{"formula": "amorphous phase of In-Ga-Zn-O with 2:1:1 cation stoichiometry", "case": "O atom (bonded to 2 In, 1 Ga and 1 Zn; 3.17 Å from the defect) at an O vacancy holding one H (charge -1; as H on metal; the missing O was bonded to 1 In, 1 Ga and 2 Zn; nearest metals In at 1.8 Å, Zn at 2.0 Å, Zn at 2.3 Å, Ga at 2.7 Å and Ga at 3.5 Å)", "xc": "LAK on r²SCAN geometries", "remark": "such values missed their lab check; a learned potential made the glass; it may ionize in a larger cell; metals trap two of the electrons, and in HSE06 such forms are almost never as stable as charge +1", "NQCC C_Q for ¹⁷O [MHz]": -1.31}
{"formula": "otherwise H-covered 4H-SiC(000-1)", "case": "reaction SiH3* + H* → SiH2* + H2(g) (elimination from an adsorbed fragment; the group's H leaves with the other site's H) at two neighbouring top atoms (C-SiH3 and C-H), 0.98 nm² cell", "xc": "HSE06-D3(BJ)//r²SCAN+rVV10", "remark": "its k-points omit Γ, so the gap may be too wide", "slab LUMO energy relative to vacuum after the reaction step (any gaseous product removed) [eV]": -1.13}
{"formula": "α-cristobalite SiO2(101) with 4.9 single silanols per nm²", "case": "reaction O-AlMeCl* + NH3 → O-AlCl(NH2)* + CH4 (co-reactant's ligand exchange; following O-H* + AlMe2Cl → O-AlMeCl* + CH4; the grafted Al is bonded to one O and one OH of the surface), 1.63 nm² cell", "xc": "r²SCAN+rVV10", "ZPE contribution to the adsorption energy of the precursor state before reaction [eV]": 0.12, "ΔZPE of reaction (separated reactants → separated products) [eV]": 0.01}
{"formula": "silicon–nitrogen bond rupture in a cluster model of polysilazane or hydrogen-rich nitride, SiH3-NHSiH3, through acid hydrolysis with the H3O⁺ ion in aqueous media", "case": "plus 3 explicit H2O, etchant conc. 1 M, proceeding associatively", "xc": "r²SCAN-D4/SMD//B3LYP-D4", "remark": "this method missed its lab check", "ΔG(separated reactants → reactant complex) at 25 °C [kJ/mol]": 33.4, "ΔG(INT) vs. separated reactants (adduct, 25 °C) [kJ/mol]": 12.8, "Gibbs free energy change from the separated reactants to the product complex at 25 °C [kJ/mol]": -25.9}
{"formula": "bare Ru(0001) substrate", "case": "ordered monolayer of the alcohol C18H38O (R-OH → RO* + ½ H2, R = octadecyl), surface density 3.97 molecules per nm², 1 in each cell", "xc": "optB88-vdW on rev-vdW-DF2 geometries", "remark": "not checked against measurements", "reaction energy per molecule relative to the uncoated surface and gas-phase molecules (negative = favorable) [eV]": -2.91}
{"formula": "one H atom captured in an O vacancy in a-InGaZnO_x (In:Ga:Zn = 4:2:3)", "case": "mean over 3 sites with 1 In + 1 Ga + 1 Zn around the site", "xc": "hybrid DFT (HSE06)", "remark": "a learned potential made the glass; not checked against measurements; in r2SCAN it would probably ionise first at some sites", "ΔE‡ of the lowest-barrier hop from H on metal to hydroxyl, defect charge +1 [eV]": 1.08}
{"formula": "InGaZnO4 in the amorphous state", "case": "O atom (bonded to 2 In and 1 Ga; 3.71 Å from the defect) at an O vacancy holding two H (charge +2; as one H on metal and a hydroxyl; the missing O was bonded to 2 In, 1 Ga and 1 Zn; nearest metals In at 2.0 Å, Zn at 2.1 Å, Ga at 2.3 Å, In at 2.8 Å and Zn at 3.2 Å)", "xc": "DFT (r2SCAN)", "remark": "such values missed their lab check; a learned potential made the glass", "NQCC C_Q for ¹⁷O [MHz]": 5.50, "asymmetry parameter η of the electric field gradient tensor": 0.38}
{"formula": "gas-phase reaction SiH2(NHtBu)2 → Si(NHtBu)2 + H2", "xc": "transition-state theory on r²SCAN-D4//PBE0-D3(BJ)", "remark": "not checked against measurements", "log10(k∞/s⁻¹) at 200 °C": -17.4, "log10(k∞/s⁻¹) at 300 °C": -12.0, "log10(k∞/s⁻¹) at 400 °C": -8.2}
{"formula": "β-Ga2O3", "sg": "C2/m, No. 12", "case": "substitutional chromium on the gallium site (Cr_{Ga}), charge 0, spin 3/2, on the Ga site with 6 O at a mean 2.00 Å, about Cs symmetry, nucleus: Ga with 4 O at 1.83 to 1.87 Å, 3.34 Å from the atom with the most spin, mean of 2 alike", "xc": "hybrid DFT (HSE06)", "nuclear quadrupole coupling constant (NQCC) of gallium-69 [MHz]": 15.4, "ηQ": 0.58, "∫(ρ↑ − ρ↓) dV over the atom's Voronoi cell [electrons]": 0.002, "integrated s spin density inside the atomic PAW sphere [electrons]": 0.001, "site-projected net spin of p character (PAW sphere) [electrons]": 0.001}
{"formula": "PCl3 on the bare CoSi2(111) surface, terminated by a complete Si-Co-Si trilayer", "case": "molecularly adsorbed at 0.91 per nm²", "xc": "rev-vdW-DF2", "remark": "at best metastable, as a reacted form is lower in r2SCAN+rVV10", "d_min(P_ads-Co_surf) [Å]": 2.10}
{"formula": "otherwise H-passivated Si(001)-(2×1) surface", "case": "band of the rock of CH3 bonded to Si (mixed with the wag of SiH2 bonded to C and Ge; the higher in wavenumber of 2 such; 2 modes per cell) at the reacting site after the step SiH3CH3(g) → SiH2CH3* + H* (at the two atoms of one dimer (bare Ge and bare Ge)), cell area 2.4 nm²", "xc": "DFT (PBEsol)", "remark": "not checked against measurements; the product may have lower forms", "IR intensity per cell with the field normal to the surface [km/mol]": 100}
{"formula": "SiO2 on the polar faces of GaN", "case": "Si atom (bonded to 4 O at 1.58 to 1.66 Å; 4.4 Å from the defect's centre; 2.4 Å into the amorphous SiO2 from the interface at the N face (000-1) of GaN) at interstitial H (charge -1; 4.0 Å into the amorphous SiO2 from the interface at the N face (000-1) of GaN) in a stack", "xc": "PBEsol ΔSCF on HSE06 geometries", "remark": "atoms' shifts narrowly missed their lab check; one small model of the interface; atoms move off their sites; the frozen core made Si's shifts 12% too large in test molecules; not converged with the cell's size", "ΔBE (Si 2p, same atom, with defect minus without) [eV]": -0.39, "initial-state contribution to the Si 2p core-level shift relative to the same atom without the defect [eV]": -0.41}
{"formula": "O2/a-HfO2 (6.7 F nm⁻²)", "case": "molecularly adsorbed at 0.84 per nm²", "xc": "ωB97M-V//r²SCAN+rVV10", "remark": "not checked against measurements; one small patch, and a learned potential made the glass; the surface is metastable, as it has a lower form", "adsorption energy (negative if bound) [eV]": -0.28}
{"formula": "amorphous In-Zn-O with In:Zn = 1:1", "case": "O atom (bonded to 3 In and 1 Zn; 3.43 Å from the defect) at interstitial H (charge +1; as a hydroxyl; nearest metals Zn at 2.5 Å, Zn at 2.6 Å, Zn at 2.6 Å, Zn at 2.7 Å and Zn at 2.7 Å)", "xc": "HSE06 on r²SCAN geometries", "remark": "such values missed their lab check; a learned potential made the glass; the structure isn't a minimum in HSE06; includes a lasting rearrangement of the glass", "NQCC C_Q for ¹⁷O [MHz]": -2.08}
{"formula": "Pca2_1 Hf0.5Zr0.5O2 (111) slab in vacuum (5 cation layers)", "case": "polar along c, Hf and Zr ordered in alternate layers, after adsorption of 5 H2O on each face of the 45 Å² cell", "xc": "r²SCAN on r²SCAN+rVV10 geometries", "remark": "not checked against measurements", "bulk energy difference ΔE, parent phase minus monoclinic (P21/c) phase [meV per cation]": 54.6}
{"formula": "heavily doped Ge (Fd-3m) with Sn substituting for 0.781% of the host atoms (3.4×10²⁰ cm⁻³)", "case": "regularly spaced neutral dopants, constrained to the pristine r2SCAN cell, no SO coupling, CBM assigned to the L point", "xc": "DFT (r2SCAN)", "remark": "not checked against measurements", "cell volume times rms matrix element of the dopant potential between conduction states separated by 0.96 Å⁻¹ and lying 0.02 eV from the band edge [eV Å³]": 52}
{"formula": "F on O's site in amorphous In-Zn oxide (In:Zn = 1:2)", "case": "at an O site originally bonded to Zn at 1.88 Å, In at 2.03 Å, In at 2.05 Å, Fermi level at the conduction band minimum, against ½F2 and ½O2", "xc": "hybrid DFT (HSE06)", "remark": "a learned potential made the glass; not checked against measurements; one site in one model", "formation energy of the defect in the +1 charge state [eV]": -0.87, "formation energy of the defect in the -1 charge state [eV]": 0.02}
{"formula": "uncharged aqueous species [Cu(C2H3O2)2(H2O)3]", "case": "square pyramidal, doublet, ligand bound by 2 carboxyl O; ligand, in any protonation state: acetate", "xc": "ωB97M-V/SMD//B3LYP-D4 with no outer waters", "q_IAO(Cu) [e]": 1.42, "mean intrinsic atomic orbital charge per acetate ligand [e]": -0.72, "mean IAO partial charge on the H₂O ligands [e]": 0.01, "q_IAO(most positive H) [e]": 0.425, "net spin population (α − β) on Cu": 0.76}
{"formula": "anatase (TiO2)_8 containing 1 substitutional Sn at Ti positions", "case": "(101)-oriented film under 0% biaxial strain, space group P-42m, axes of the ideal anatase cell", "xc": "DFT-LDA", "remark": "the same calculation in PBEsol on the r2SCAN+rVV10 structure missed its lab check", "ε∞,aa": 6.40, "high-frequency relative permittivity ε∞ in the b direction": 6.40, "optical permittivity ε∞ along c": 5.93}
{"formula": "amorphous In-Ga-Zn oxide (In:Ga:Zn = 1:1:4)", "case": "O atom (bonded to 1 In and 3 Zn; 2.98 Å from the defect) at an O vacancy holding two H (charge +2; as one H on metal and a hydroxyl; the missing O was bonded to 4 Zn; nearest metals Zn at 2.0 Å, Zn at 2.3 Å, Zn at 2.3 Å, Zn at 2.3 Å and Zn at 3.5 Å)", "xc": "DFT (r2SCAN)", "remark": "not checked against measurements; a learned potential made the glass; without the cell's charged background, about 0.2 eV higher per unit of positive charge; with the core hole its sign may differ", "initial-state O 1s core-level shift (CLS) from the mean O binding energy in the defect-free film [eV]": 0.28, "O 1s binding energy shift without final-state effects, relative to the same atom in the absence of the defect [eV]": -0.18}
{"formula": "aqueous cleavage of the B-O bond of [B(OH)F2-OSiH3]⁻ (a cluster model of borosilicate glass) by HF with H3O⁺", "case": "3 further explicit waters, etchant at 1 mol/L, its parts already together, dissociative path", "xc": "PBE0-D3(BJ)/SMD//B3LYP-D4", "remark": "this method missed its lab check; no saddle was found, so a constrained structure stands in for it", "Gibbs energy change from the separated reactants to transition state 2 (formation of the B–F bond accompanied by hydrogen transfer) at 25 °C [kJ/mol]": 33.6}
{"formula": "Si2H6* decomposition to SiH3SiH2* + H* over Ni/Si-terminated NiSi(111) with 2.6 atoms/nm² of predeposited silicon", "case": "surface cell area 1.16 nm²", "xc": "harmonic transition-state theory on rev-vdW-DF2", "remark": "this method missed its lab check on clean surfaces' barriers", "log10 of the rate constant of the forward reaction in s⁻¹ at 200 °C": 9.3, "log10 of the rate constant of the forward reaction in s⁻¹ at 300 °C": 9.6, "log10 of the rate constant of the forward reaction in s⁻¹ at 400 °C": 9.9, "log10 kb (s⁻¹ per site, unit coverages) at 300 °C": 3.7, "log10 of the reactive uptake coefficient per gas-surface collision at T = 300 °C": -2.3}
{"formula": "reaction Ir(EtCp)(cod)* → Ir(EtCp)* + cod* on Ir(111)", "case": "cod: 1,5-cyclooctadiene", "xc": "RPBE//rev-vdW-DF2", "remark": "DFT didn't follow the whole path", "TS energy vs. gas-phase reactant [eV]": 2.68}
{"formula": "V_O in TiN(111)/a-HfO2/TiN(111) with 5.2 additional O/nm²", "case": "interface 1, a-HfO2 side, 7.3 Å from the electrode's surface plane, site bonded to 3 Hf, 8.6×10¹³ /cm²", "xc": "LAK", "remark": "one site in one model; includes a wider rearrangement of the stack; far spins add noise; not checked against measurements", "ΔEf at the gate-electrode Fermi level, O2 molecules as reference [eV]": 4.87, "gettering energy of this site's O into interior interstitial sites of the electrode (negative = favorable) [eV]": 6.26, "O scavenging energy with this site's O substituting at an already empty N site in the electrode (negative = energy gain) [eV]": 0.08, "ΔE for O transfer from this site to the nearest interface (negative = exothermic) [eV]": -1.06}